Computed values

r2SCAN gives NiPt2Os in P4/mmm (remark: doubtful) a mean Fermi velocity ⟨vF⟩ of 3.533 10⁵ m/s. r2SCAN predicts that a free-standing 2D crystal of InSbSTe2 (fixed BiSbSTe2 cell) (remark: doubtful) has a VBM depth below vacuum of 5.86 eV. PET-MAD-S 1.6 (machine-learned potential) gives Cu2PF in P-4m2 a softest optical mode frequency at q = 0 (negative if unstable) of -80.49 1/cm. PBE+D2 gives Fe2Sr3O5I2 in I4/mmm a magnetization M of 0.68 μB/atom. PBE predicts that HfNbC2 in P4/mmm has an electronic density of states near the Fermi level (within about 0.2 eV) of 0.296 states/eV per atom and a mean Fermi velocity ⟨vF⟩ of 7.130 10⁵ m/s. PBEsol gives AgCoMg2 in P4/mmm an average volume per atom of 15.4 Å3/atom. PBE predicts that α-CoNaO2 (at a pressure of 20 GPa) has a softest optical mode frequency at q = 0 (negative if unstable) of 252.7 1/cm. PET-OMat-S (machine-learned potential) predicts that Ag2SnWO6 in R-3 has an average volume per atom of 12.5 Å3/atom.